DFT results

[DFT-r2SCAN] BaBiClO2 [No. 107]: density = 6.306 g/cm³, mean distance to the nearest neighbour = 2.514 Å, lattice constant a = 4.029 Å, lattice constant c = 13.43 Å, mean distance from the Cl site to its 20 nearest neighbours = 3.784 Å
[DFT-r2SCAN] NaK3ZrSe4 [P-43m]: density = 1.981 g/cm³, mean distance to the nearest neighbour = 2.933 Å, lattice constant a = 7.713 Å, mean distance from the K site to its 4 nearest neighbours = 3.166 Å
[r2SCAN+rVV10] I4InY [No. 12]: density = 4.623 g/cm³, mean distance to the nearest neighbour = 3.070 Å, lattice constant a = 15.65 Å, lattice constant b = 4.428 Å, lattice constant c = 8.503 Å, β of the conventional cell = 119.8 °
[DFT-PBEsol] NaRbTe [No. 189]: density = 3.327 g/cm³, mean distance to the nearest neighbour = 3.494 Å, lattice constant a = 9.059 Å, lattice constant c = 4.974 Å, mean distance from the Rb site to its 12 nearest neighbours = 3.831 Å